{"formula": "m-HfO2(-111) fluorinated to 18.3 F per nm²", "case": "ligand transfer F* + AlCl(CH3)2 → Cl* + AlF(CH3)2, which hands Cl to a top Hf atom (originally bonded to 5 F and 3 O), 1.31 nm^2 surface supercell", "xc": "r2SCAN+rVV10", "remark": "the starting site has a lower form; the surface is metastable, as it has a lower form", "Cl-Hf distance at the transition state (a bond that the reaction forms) [Å]": 3.34, "Al-F distance at the transition state (a bond that the reaction forms) [Å]": 2.02, "Al-Cl distance at the transition state (a bond that the reaction breaks) [Å]": 2.84, "F-Hf distance at the transition state (a bond that the reaction breaks, shorter of two) [Å]": 2.20, "F-Hf distance at the transition state (a bond that the reaction breaks, longer of two) [Å]": 2.31, "lower bound on the transition state's imaginary frequency [cm-1]": 70}